Computed values

When Be2C (beryllium carbide) (space group Fm-3m) is calculated with r2SCAN meta-GGA, the electron Fröhlich parameter α_e is 0.500, the polaron binding energy for electrons is 60 meV, the polaron effective mass m*_p (electron) is 0.32 m0, the hole Fröhlich parameter α_h is 0.622, the hole polaron binding energy is 74 meV and the m* (hole polaron) is 0.52 m0. When Ge2P2S6 (space group Pc) is calculated with r²SCAN+rVV10 and r²SCAN, the electron Fröhlich parameter α_e is 1.70, the polaron binding energy for electrons is 43 meV, the polaron effective mass m*_p (electron) is 1.1 m0, the hole Fröhlich parameter α_h is 2.43, the hole polaron binding energy is 62 meV and the m* (hole polaron) is 2.5 m0. When Sr2SiO3Cl2 (space group I4/m) is calculated with r2SCAN meta-GGA, the electron Fröhlich parameter α_e is 3.18, the polaron binding energy for electrons is 128 meV, the polaron effective mass m*_p (electron) is 0.93 m0 and the ⟨ħω_LO⟩ is 39 meV. We ran r2SCAN meta-GGA on half-Heusler TiPtGe (space group F-43m) and found that its electron Fröhlich parameter α_e is 0.209, its polaron binding energy for electrons is 6.7 meV, its polaron effective mass m*_p (electron) is 0.61 m0, its hole Fröhlich parameter α_h is 0.296, its hole polaron binding energy is 9.5 meV and its m* (hole polaron) is 1.2 m0. We ran r²SCAN+rVV10 and r²SCAN on MgZnTeSe (space group R3m) and found that its electron Fröhlich parameter α_e is 0.424, its polaron binding energy for electrons is 14 meV, its polaron effective mass m*_p (electron) is 0.17 m0, its hole Fröhlich parameter α_h is 0.850, its hole polaron binding energy is 29 meV and its m* (hole polaron) is 0.71 m0. When YScO2S (space group P4mm) is calculated with r2SCAN meta-GGA, the electron Fröhlich parameter α_e is 2.12, the polaron binding energy for electrons is 128 meV, the polaron effective mass m*_p (electron) is 1.3 m0, the hole Fröhlich parameter α_h is 2.70, the hole polaron binding energy is 164 meV and the m* (hole polaron) is 2.3 m0. When ZnH4C4O4 (zinc succinate) (space group C2/c) is calculated with r2SCAN meta-GGA, the electron Fröhlich parameter α_e is 5.35, the polaron binding energy for electrons is 275 meV, the hole Fröhlich parameter α_h is 10.1 and the ⟨ħω_LO⟩ is 47 meV. When HfSnSi2O7 (space group C2) is calculated with r2SCAN meta-GGA, the electron Fröhlich parameter α_e is 4.53, the polaron binding energy for electrons is 242 meV, the hole Fröhlich parameter α_h is 6.72 and the ⟨ħω_LO⟩ is 50 meV. We ran r2SCAN meta-GGA on Ag2GeSeS2 (space group Cmc21) and found that its electron Fröhlich parameter α_e is 0.345, its polaron binding energy for electrons is 8.3 meV, its polaron effective mass m*_p (electron) is 0.15 m0 and its ⟨ħω_LO⟩ is 24 meV. We ran r2SCAN meta-GGA on Rb2PtH6 (space group Fm-3m) and found that its electron Fröhlich parameter α_e is 4.18, its polaron binding energy for electrons is 107 meV, its polaron effective mass m*_p (electron) is 1.9 m0 and its ⟨ħω_LO⟩ is 24 meV. We ran r2SCAN meta-GGA on Cs2KRhF6 (space group Fm-3m) and found that its electron Fröhlich parameter α_e is 10.0 and its ⟨ħω_LO⟩ is 26 meV. When PtS2 (space group R-3m) is calculated with r²SCAN+rVV10 and r²SCAN, the electron Fröhlich parameter α_e is 0.077, the polaron binding energy for electrons is 3.2 meV, the polaron effective mass m*_p (electron) is 0.51 m0, the hole Fröhlich parameter α_h is 0.115, the hole polaron binding energy is 4.7 meV and the m* (hole polaron) is 1.0 m0.